| crystal | system | functional | result |
|---|---|---|---|
| Pca2₁ Hf₀.₅Zr₀.₅O₂ with 6.25% Sc on cation sites, compensated by vacancies on 1.56% of O sites | (001) film, -2% epitaxial strain, one Hf₁₅Zr₁₅Sc₂O₆₃ SQS supercell | r2SCAN+rVV10 | mean Bader charge of Sc 2.11 e; mean Bader charge of Hf 2.72 e; mean Bader charge of Zr 2.68 e; mean Bader charge of O -1.35 e |
| Pca2₁ ZrO₂ with 6.25% Sc on cation sites, compensated by vacancies on 1.56% of O sites | (001) film, +1% epitaxial strain, one Zr₃₀Sc₂O₆₃ SQS supercell | r2SCAN+rVV10 | mean Bader charge of Sc 2.12 e; mean Bader charge of Zr 2.69 e; mean Bader charge of O -1.35 e |
| monoclinic (P21/c) HfO2 with Sc on 6.25% of the cation sites and compensating vacancies on 1.56% of the O sites | clamped to the polar phase's (111) plane at +2% biaxial strain, in its own lowest orientation, one quasi-random Hf30Sc2O63 cell | r2SCAN+rVV10 | mean Bader charge of Sc 2.11 e; mean Bader charge of Hf 2.72 e; mean Bader charge of O -1.36 e |
| Pca2₁ HfO₂ with 12.5% Sc on cation sites, compensated by vacancies on 3.12% of O sites | (001) film, +2% epitaxial strain, one Hf₂₈Sc₄O₆₂ SQS supercell | r2SCAN+rVV10 | mean Bader charge of Sc 2.12 e; mean Bader charge of Hf 2.73 e; mean Bader charge of O -1.37 e |